First-principles data

| formula | space group | theory | K$_{0}$ [GPa] |
|---|---|---|---|
| Fr$_{2}$TlAlF$_{6}$ | Fm$\bar{3}$m | PET-MAD-S 1.6 (machine-learned potential) | 39 |